Computed values

Crystal & Case & Theory & Mean Y charge state from Bader partitioning, positive for electron loss [e] & Mean Hf charge state from Bader partitioning, positive for electron loss [e] & Mean Nb charge state from Bader partitioning, positive for electron loss [e] & Mean O charge state from Bader partitioning, positive for electron loss [e] \\
\hline
(Y,Nb)-codoped HfO$_2$ in the non-polar Pbcn phase, with Y on 6.25% and Nb on 6.25% of cation sites & clamped to the polar phase's (001) plane at -2% biaxial strain, in its own lowest orientation, one quasi-random Hf28Y2Nb2O64 cell & r²SCAN+rVV10 & 2.26 & 2.73 & 2.90 & -1.36 \\